Calculated properties

With a mean-field microkinetic model on optB88-vdW//rev-vdW-DF2 (worse than guessing on published processes), we obtain for thermal ALD of Ru on Ru(0001) from Ru(acac)3, then H2O (doses: 10 Pa for 2 s then 100 Pa for 10 s, with 5 s purges, acac: acetylacetonate) (remark: this model missed its lab check; the model has no sink for the precursor's carbon, so any that stays limits growth; no growth of Ru, with solid C favoured; that may be false, as this functional puts deposition too far uphill) a net Ru growth per cycle (200 °C) of 0.067 atoms/nm².